Computed values

Crystal; Symmetry; Functional; Result
Ag2AuSn2; P-1; r²SCAN; resistivity times mean free path along worst axis 17.6 ×10⁻¹⁶ Ω m²
La6RhIr2Au; R3; r²SCAN; resistivity times mean free path along worst axis 39.0 ×10⁻¹⁶ Ω m²
Hf3NiCu2; Cmmm; r²SCAN; "resistivity times mean free path along worst axis 10.9 ×10⁻¹⁶ Ω m²; spin polarisation of current -13 %"
Ru2Zn3Sn2; Pnma; r²SCAN; resistivity times mean free path along worst axis 117 ×10⁻¹⁶ Ω m²